First-principles data

BaSr₂Mg₂O₅ (C2/m, no. 12) was studied in TM, where its volume equals 14.8 Å³ per atom. MgTi₂Ir (Fm3̄m, no. 225) was studied in optB88-vdW, where its volume equals 16.0 Å³ per atom. Ge₅Si₃ (Pm, no. 6) (+2.4% biaxial strain parallel to (001)) was studied in MACE-MPA-0 (machine-learned potential), where its volume equals 23.0 Å³ per atom. Within DFT (r2SCAN), ZrWCoSi₂ (I4̄m2, no. 119) is found to have a volume of 15.2 Å³ per atom. Within PET-OMAD-S (machine-learned potential), Al2GeO (I-42d) is found to have a volume of 15.8 Å³ per atom. Within DFT (PBEsol), CaTiSb2 (R3m) is found to have a volume of 25.5 Å³ per atom. Within PET-OMAD-S (machine-learned potential), Mg₄AsPN₆ (Cm, no. 8) is found to have a volume of 11.5 Å³ per atom. Within BEEF-vdW, Ta₃Rh₅ (Cmmm, no. 65) (-0.8% biaxial strain parallel to (001)) is found to have a volume of 15.5 Å³ per atom. LiTiNO (P6̄m2, no. 187) was studied in DFT-LDA, where its volume equals 9.7 Å³ per atom. Within rev-vdW-DF2, MgAg₆Al (P4/mmm, no. 123) is found to have a volume of 17.0 Å³ per atom. Within DFT (r2SCAN), Sr₂PdH₄ (I4/mmm, no. 139) is found to have a volume of 15.0 Å³ per atom. Sr₂Au (Pnnm, no. 58) was studied in DFT-LDA, where its volume equals 38.2 Å³ per atom.